{"compound": "nitrogen ad-atom on a single freestanding sheet of 2H-phase WS₂", "method": "r2SCAN+rVV10", "most stable charge state for E_F at midgap [e]": 0.00}
{"compound": "substitutional Zr on the Mo site next to Te vacancy in freestanding 2H-MoTe₂ monolayer", "method": "HSE", "most stable charge state for E_F at midgap [e]": -1, "highest accessible stable charge state q [e]": 1, "minimum stable defect charge q_min [e]": -2}
{"compound": "potassium ad-atom on a single freestanding sheet of 2H-phase MoSe₂", "method": "dielectric-dependent range-separated hybrid r2SCAN", "remark": "a further charge may be stable", "most stable charge state for E_F at midgap [e]": 1, "highest accessible stable charge state q [e]": 1, "minimum stable defect charge q_min [e]": 0.00}
{"compound": "Br on S's site in free-standing monolayer 1T-ZrS2", "method": "rev-vdW-DF2", "most stable charge state for E_F at midgap [e]": 1}
{"compound": "Mo on S's site beside a vacancy of S across the layer in free-standing monolayer 2H-MoS₂", "method": "dielectric-dependent range-separated hybrid r2SCAN", "most stable charge state for E_F at midgap [e]": 0.00, "highest accessible stable charge state q [e]": 1, "minimum stable defect charge q_min [e]": -1}
{"compound": "isolated sulfur adatom on an unsupported phosphorene monolayer", "method": "rev-vdW-DF2", "most stable charge state for E_F at midgap [e]": 0.00}
{"compound": "substitutional N on the O site in freestanding SnO monolayer", "method": "rev-vdW-DF2", "most stable charge state for E_F at midgap [e]": -1}
{"compound": "V_S–V_S (adjacent, same plane) in free-standing 1T-PtS₂ monolayer", "method": "HSE", "most stable charge state for E_F at midgap [e]": 0.00, "highest accessible stable charge state q [e]": 1, "minimum stable defect charge q_min [e]": -1}
{"compound": "in-layer Ti interstitial defect in free-standing ML 1T-HfS₂", "method": "HSE", "remark": "a further charge may be stable", "most stable charge state for E_F at midgap [e]": 2, "highest accessible stable charge state q [e]": 2, "minimum stable defect charge q_min [e]": 0.00}
{"compound": "Nb_W in free-standing monolayer Janus 2H-WSSe", "method": "rev-vdW-DF2", "most stable charge state for E_F at midgap [e]": -1}
{"compound": "Nb on W's site in free-standing monolayer WSe2 (2H) under 2% biaxial tension", "method": "r2SCAN+rVV10", "most stable charge state for E_F at midgap [e]": -1}
{"compound": "an adatom of Ga on free-standing monolayer GaSe", "method": "dielectric-dependent range-separated hybrid r2SCAN", "most stable charge state for E_F at midgap [e]": 1, "highest accessible stable charge state q [e]": 1, "minimum stable defect charge q_min [e]": -1}
{"compound": "C_S in free-standing puckered monolayer GeS", "method": "rev-vdW-DF2", "most stable charge state for E_F at midgap [e]": 0.00}
{"compound": "Se on S's site in free-standing monolayer GaS", "method": "rev-vdW-DF2", "most stable charge state for E_F at midgap [e]": 0.00}
{"compound": "Ge-for-N substitution in a suspended h-BN monolayer", "method": "rev-vdW-DF2", "most stable charge state for E_F at midgap [e]": 0.00}
{"compound": "a vacancy of Te beside a vacancy of Te in the same plane in free-standing monolayer 2H-WTe2", "method": "rev-vdW-DF2", "most stable charge state for E_F at midgap [e]": 0.00}
{"compound": "platinum atom replacing selenium in a free-standing 1T-PtSe₂ monolayer", "method": "rev-vdW-DF2", "most stable charge state for E_F at midgap [e]": 0.00}
{"compound": "an adatom of Te on free-standing monolayer GaTe", "method": "r2SCAN+rVV10", "most stable charge state for E_F at midgap [e]": 0.00}
{"compound": "W on Mo's site in free-standing monolayer MoSSe (Janus 2H)", "method": "HSE", "most stable charge state for E_F at midgap [e]": 0.00, "only stable defect charge [e]": 0.00}
{"compound": "vacancy of Sn beside a vacancy of S in free-standing monolayer 1T-SnS2", "method": "HSE", "remark": "a further charge may be stable; a charge is only barely stable", "most stable charge state for E_F at midgap [e]": 0.00, "highest accessible stable charge state q [e]": 2, "minimum stable defect charge q_min [e]": -2}